r²SCAN+rVV10 predicts that monoclinic CuAsF₅ in #11 has a ρ of 4.13 g/cm^3, an energy relative to the most stable decomposition products of 160 meV atom⁻¹ and a crystal binding energy relative to isolated atoms of 3.61 eV/atom.